Computed values

* CsHgAlSe₃ (P2₁/c), temperature: 300: Boltzmann equation in r2SCAN average lattice thermal conductivity at room temperature from the Boltzmann transport equation with r2SCAN 0.20 W m-1 K-1, worst-direction phonon thermal conductivity kph at room temperature (Boltzmann transport, r2SCAN) 0.14 W m-1 K-1, lattice thermal conductivity anisotropy ratio κ_max/κ_min at room temperature (BTE, r2SCAN) 2.27, mean relative phonon linewidth at room temperature (r2SCAN) 7.6 %, relative coherence contribution to the lattice thermal conductivity at room temperature (r2SCAN) 52 %
* CaRu₂H₆ (Pnma), temperature: 300: Boltzmann equation in r2SCAN average lattice thermal conductivity at room temperature from the Boltzmann transport equation with r2SCAN 4.65 W m-1 K-1, worst-direction phonon thermal conductivity kph at room temperature (Boltzmann transport, r2SCAN) 4.18 W m-1 K-1, lattice thermal conductivity anisotropy ratio κ_max/κ_min at room temperature (BTE, r2SCAN) 1.28, mean relative phonon linewidth at room temperature (BTE, r2SCAN) 5.10 %, proportion of κL due to wave-like phonon tunnelling at room temperature (Boltzmann equation, r2SCAN) 6.00 %
* magnesium dioxide (MgO₂) (Pbca), temperature: 300: Boltzmann equation in r2SCAN average lattice thermal conductivity at room temperature from the Boltzmann transport equation with r2SCAN 31.85 W m-1 K-1, minimum over directions of the r2SCAN lattice thermal conductivity (LTC) at room temperature 31.2 W m-1 K-1, lattice thermal conductivity anisotropy ratio κ_max/κ_min at room temperature (BTE, r2SCAN) 1.04, mean relative phonon linewidth at room temperature (BTE, r2SCAN) 0.88 %, proportion of κL due to wave-like phonon tunnelling at room temperature (Boltzmann equation, r2SCAN) 3.31 %
* LaCuO₂ (P6₃/mmc), temperature: 300: Boltzmann equation in r2SCAN average lattice thermal conductivity at room temperature from the Boltzmann transport equation with r2SCAN 13.63 W m-1 K-1, worst-direction phonon thermal conductivity kph at room temperature (Boltzmann transport, r2SCAN) 12.73 W m-1 K-1, lattice thermal conductivity anisotropy ratio κ_max/κ_min at room temperature (BTE, r2SCAN) 1.21, mean relative phonon linewidth at room temperature (BTE, r2SCAN) 2.51 %, proportion of κL due to wave-like phonon tunnelling at room temperature (Boltzmann equation, r2SCAN) 0.97 %
* CdAlBiTe (R3m), temperature: 300: Boltzmann equation in r2SCAN+rVV10 average lattice thermal conductivity at room temperature from the Boltzmann transport equation with r2SCAN 6.27 W m-1 K-1, worst-direction phonon thermal conductivity kph at room temperature (Boltzmann transport, r2SCAN) 5.75 W m-1 K-1, lattice thermal conductivity anisotropy ratio κ_max/κ_min at room temperature (BTE, r2SCAN) 1.14, mean relative phonon linewidth at room temperature (BTE, r2SCAN) 1.13 %, proportion of κL due to wave-like phonon tunnelling at room temperature (Boltzmann equation, r2SCAN) 0.63 %
* wurtzite AlN (P63mc), temperature: 300, grain: 20: Boltzmann equation in r2SCAN+rVV10 average lattice thermal conductivity at room temperature from the Boltzmann transport equation with r2SCAN 346.40 W m-1 K-1, worst-direction phonon thermal conductivity kph at room temperature (Boltzmann transport, r2SCAN) 320.41 W m-1 K-1, lattice thermal conductivity anisotropy ratio κ_max/κ_min at room temperature (BTE, r2SCAN) 1.12, mean relative phonon linewidth at room temperature (BTE, r2SCAN) 0.20 %, proportion of κL due to wave-like phonon tunnelling at room temperature (Boltzmann equation, r2SCAN) 0.00 %, r²SCAN+rVV10 κl,avg at room temperature and grain size d = 20 nm 36.7 W m-1 K-1; vs lab value: thermal conductivity 170 W/(m K) (packaging ceramic)
* La₃Ga₂Al₃O₁₂ (I4₁/acd), temperature: 300: Boltzmann equation in r2SCAN average lattice thermal conductivity at room temperature from the Boltzmann transport equation with r2SCAN 7.45 W m-1 K-1, minimum over directions of the r2SCAN lattice thermal conductivity (LTC) at room temperature 7.30 W m-1 K-1, lattice thermal conductivity anisotropy ratio κ_max/κ_min at room temperature (BTE, r2SCAN) 1.07, mean relative phonon linewidth at room temperature (BTE, r2SCAN) 1.53 %, proportion of κL due to wave-like phonon tunnelling at room temperature (Boltzmann equation, r2SCAN) 9.52 %
* CuHg2AlSe4 (I-42m), temperature: 300: Boltzmann equation in r2SCAN average lattice thermal conductivity at room temperature from the Boltzmann transport equation with r2SCAN 0.90 W m-1 K-1, worst-direction phonon thermal conductivity kph at room temperature (Boltzmann transport, r2SCAN) 0.62 W m-1 K-1, lattice thermal conductivity anisotropy ratio κ_max/κ_min at room temperature (BTE, r2SCAN) 1.66, mean relative phonon linewidth at room temperature (r2SCAN) 6.3 %, proportion of κL due to wave-like phonon tunnelling at room temperature (Boltzmann equation, r2SCAN) 12.41 %